At the TPSS level, W$_{2}$ZnO$_{4}$ (Fd$\bar{3}$m, #227) shows a DOS within ~0.4 eV of E$_{F}$ of 0.393 states/eV per atom.

According to rev-vdW-DF2, CaSeS (Cmcm, #63) has a V/N of 24 Å³ per atom.